At the r2SCAN meta-GGA level, CuLa2Si3 (Imm2, No. 44) shows a La 5d PDOS at E_F (states/eV/La atom) of 0.76, a La 4f PDOS at E_F (states/eV/La atom) of 0.069, a Cu 3d PDOS at E_F (states/eV/Cu atom) of 0.082 and a Si 3p PDOS at E_F (states/eV/Si atom) of 0.20.